Hf2TiMoSi4 in Pmmm | PBE | E$_{form}$: -0.35 eV atom⁻¹
Ga$_{3}$InN$_{3}$As in Cm, #8 | PET-OMat-S (machine-learned potential) | E$_{form}$: -0.08 eV atom⁻¹
TiPtTe4 in P2/m | PBE+D3(BJ) | minimum first-shell coordination distance d$_{min}$ of Pt: 2.693 Å | maximum distance from Pt to its first-shell neighbors: 2.764 Å
InScY$_{2}$N$_{4}$ in R3m, #160, +2.4% biaxial strain parallel to (11-20) | PBEsol | hole effective mass m$_{h}$* harmonically averaged over directions: 0.438 m_0 | energy difference ΔE with respect to the unstrained lattice: 16.49 meV atom⁻¹ | average in-plane stress (σ$_{xx}$ + σ$_{yy}$)/2 (tensile > 0): 8.307 GPa
Sc$_{2}$PbTe$_{4}$ in I-4m2, #119, P = 3 GPa | PBEsol (remark: doubtful: the gap is so narrow that the bands may be inverted) | hole effective mass m$_{h}$* harmonically averaged over directions: 0.511 m_0
HgZn5Se6 in Pm | rSCAN (remark: doubtful: it includes the strain energy of another functional's geometry) | E$_{form}$: -0.73 eV atom⁻¹
Ni$_{2}$Fe in I4/mmm, #139, +2.4% biaxial strain in (001), no Poisson relaxation | PBEsol | D(E) averaged from about 0.2 eV below to about 0.2 eV above E$_{F}$: 0.814 states/eV per atom | mean Fermi velocity ⟨v$_{F}$⟩: 3.696 10⁵ m/s | spin polarization ratio near the Fermi energy: -56.66 % | maximum atom-resolved spin moment: 2.642 μB | energy difference ΔE with respect to the unstrained lattice: 16.40 meV atom⁻¹ | average in-plane stress (σ$_{xx}$ + σ$_{yy}$)/2 (tensile > 0): 9.884 GPa
rock-salt GeS in Fm-3m, #225 | PW91 | polycrystalline P-wave velocity: 5.479 km s⁻¹ | aggregate shear-wave velocity V$_{S}$: 3.349 km s⁻¹ | Debye temperature (elastic): 404.7 K
Ba2YTaF12 in C222, -2% uniaxial strain along [010] | HSE06@PBE | calculated E$_{g}$: 7.37 eV
SnSi2Ge3 in P3m1 | LDA (remark: doubtful) | elastic tensor component C$_{44}$: 42.23 GPa | Poisson's ratio (Hill): 0.232 | empirical-model Hv: 7.108 GPa | polycrystalline P-wave velocity: 5.342 km s⁻¹ | aggregate shear-wave velocity V$_{S}$: 3.154 km s⁻¹ | Debye temperature (elastic): 366.0 K
Hf$_{2}$BiKO$_{6}$ in Amm2, #38 | PBEsol | m$_{e}$*: 1.07 m_0
Sn4CuAu3 in P-3m1 | PBE | cell parameter a: 4.359 Å | cell length c: 11.00 Å | ρ$_{calc}$: 10.36 g/cm^3 | average nearest-neighbor distance: 2.765 Å | minimum first-shell coordination distance d$_{min}$ of Sn: 2.795 Å | maximum distance from Sn to its first-shell neighbors: 2.905 Å